{"formula": "La4IrPd", "sg": "No. 11", "xc": "r²SCAN", "bare Drude plasma energy [eV]": 3.09, "smallest principal value of unscreened ħω_p [eV]": 2.75, "lowest plasmon frequency [eV]": 10.98, "−ε′/ε″ (633 nm)": 0.52, "solar absorptance αs (opaque) [%]": 39, "visible light transmittance of a 10 nm film [%]": 35}
{"formula": "Pd6Au5Al", "sg": "No. 71", "xc": "r²SCAN", "resistivity–mean free path product along the worst axis [×10⁻¹⁶ Ω m²]": 14.5}
{"formula": "perovskite KCoF3", "sg": "Pm-3m", "xc": "HSE", "calculated minimum direct band gap [eV]": 5.11}
{"formula": "PrLuO3", "sg": "No. 62", "xc": "r²SCAN", "stiffness coefficient c44 [GPa]": 72.8, "stiffness coefficient c55 [GPa]": 77.1, "stiffness coefficient c66 [GPa]": 86.6}
{"formula": "Ba2CrNbS6", "sg": "No. 12", "xc": "r²SCAN", "mass density [g/cm^3]": 4.40}
{"formula": "Cu14AlSi", "sg": "No. 38", "xc": "r²SCAN", "intensity reflection coefficient at 450 nm [%]": 62, "intensity reflection coefficient at 550 nm [%]": 73, "intensity reflection coefficient at 633 nm [%]": 76, "intensity reflection coefficient at 650 nm [%]": 77}
{"formula": "CaReO4Cl·2H2O", "sg": "Cmcm", "xc": "r²SCAN", "n(Re 5d) per atom summed over filled states": 3.8, "VBM-referenced center of mass of the occupied Re 5d partial DOS [eV]": -4.77, "n(O 2p) per atom summed over filled states": 4.9, "VBM-referenced center of mass of the occupied O 2p partial DOS [eV]": -2.95, "n(H 1s) per atom summed over filled states": 0.4, "VBM-referenced center of mass of the occupied H 1s partial DOS [eV]": -6.43}
{"formula": "bismuth orthovanadate", "sg": "No. 15", "xc": "r2SCAN shifted to the HSE06 gap", "refractive index in the long-wavelength limit": 2.15, "optical permittivity ε_opt": 4.61, "optical constant n at 589 nm": 2.22, "birefringence Δn at long wavelengths": 0.181, "589 nm birefringence": 0.195, "Vd": 23, "measured": "refractive index = 2.51 (at 671 nm, greatest principal value)"}
{"formula": "LaMg3Ag", "sg": "No. 62", "xc": "r²SCAN", "n(La 5d) per atom summed over filled states": 2.7, "mean energy of the filled lanthanum 5d states measured from the Fermi level [eV]": -1.16, "n(La 4f) per atom summed over filled states": 0.1, "mean energy of the filled lanthanum 4f states measured from the Fermi level [eV]": -0.81, "n(Ag 4d) per atom summed over filled states": 9.8, "mean energy of the filled silver 4d states measured from the Fermi level [eV]": -5.40}
{"formula": "AcH(CN2)", "sg": "P21/m", "xc": "HSE", "calculated minimum direct band gap [eV]": 4.64, "calculated SOC-corrected band gap [eV]": 4.55, "calculated lowest direct bandgap including spin-orbit interaction [eV]": 4.63}
{"formula": "nchwaningite (Mn2SiO3(OH)2·H2O)", "xc": "r2SCAN+U+rVV10", "total magnetic moment per atom [μB per atom]": 0.00}
{"formula": "La2Pt3Ga6", "sg": "P-62m", "xc": "r²SCAN", "principal component of the electric field gradient at the lanthanum site [×10²¹ V/m²]": -7.86, "EFG asymmetry (La)": 0.00, "La NQCC (absolute value) [MHz]": 39.1, "max. NQR freq. (La) [MHz]": 8.39}
{"formula": "RbTlAgCl3", "sg": "No. 11", "xc": "r2SCAN+rVV10", "electron band mass [m0]": 0.86}
{"formula": "MnAu2(CN)8·8H2O", "sg": "No. 2", "xc": "r2SCAN+rVV10 shifted to the HSE06 gap", "photon energy hν at the 1 per micron onset of direct absorption [eV]": 3.64, "calculated absorption onset relative to the band gap [eV]": 0.07, "photon energy hν at the 10 per micron onset of direct absorption [eV]": 3.95, "coefficient of direct absorption for 589 nm light [per μm]": 0.00, "ideal solar cell efficiency for a 0.5 μm thick absorber with direct absorption only [%]": 0.7}
{"formula": "Ba3CrS5", "sg": "No. 193", "xc": "r2SCAN+rVV10", "bulk modulus B [GPa]": 49}
{"formula": "ordered CuI0.25Br0.5Cl0.25", "sg": "No. 121", "xc": "r²SCAN", "volume [Å^3/atom]": 22.8}
{"formula": "C10H10N2O2S", "sg": "No. 9", "xc": "r2SCAN+SOC", "Eg (r2SCAN+SOC) [eV]": 3.56}
{"formula": "Ba2ScHfSe6", "sg": "No. 225", "xc": "r2SCAN+rVV10", "intraband plasma frequency [eV]": 2.31, "root-mean-square Fermi velocity [×10⁵ m/s]": 4.02, "product of resistivity and mean free path [×10⁻¹⁶ Ω m²]": 37.5}
{"formula": "Zr2CoRhSb2", "sg": "No. 6", "xc": "HSE", "calculated minimum direct band gap [eV]": 1.35, "calculated SOC-corrected band gap [eV]": 1.20, "calculated lowest direct bandgap including spin-orbit interaction [eV]": 1.31}
{"formula": "CrV(P2O7)2", "sg": "No. 1", "xc": "r2SCAN+U", "average Cr Bader charge [e]": 2.04, "average V Bader charge [e]": 2.50, "average P Bader charge [e]": 3.89, "average O Bader charge [e]": -1.44}
{"formula": "Ba2TaN3", "sg": "No. 64", "xc": "r2SCAN shifted to the HSE06 gap", "photon energy hν at the 1 per micron onset of direct absorption [eV]": 3.09, "calculated absorption onset relative to the band gap [eV]": 0.21, "photon energy hν at the 10 per micron onset of direct absorption [eV]": 3.39, "coefficient of direct absorption for 589 nm light [per μm]": 0.00, "ideal solar cell efficiency for a 0.5 μm thick absorber with direct absorption only [%]": 4.0}
{"formula": "Ru3Rh3Pt", "sg": "No. 176", "case": "Ru-99 Mossbauer data", "xc": "r²SCAN", "Ru IS vs. Ru metal [mm/s]": -0.13, "quadrupole coupling eQV_zz at the Ru site [mm/s]": -0.07, "principal component of the electric field gradient at the ruthenium site [×10²¹ V/m²]": -0.90, "EFG asymmetry (Ru)": 0.58}
{"formula": "Na3YPu2S6", "sg": "C2/m", "xc": "r²SCAN", "minimum Y–S interatomic distance [Å]": 2.76, "minimum Pu–S interatomic distance [Å]": 2.80, "minimum Na–S interatomic distance [Å]": 2.92}
{"formula": "Cs3Sn4Cl12", "sg": "Im-3m", "xc": "r2SCAN+rVV10", "average interband contribution to Im(ε) in the 800–2500 nm range": 0.06}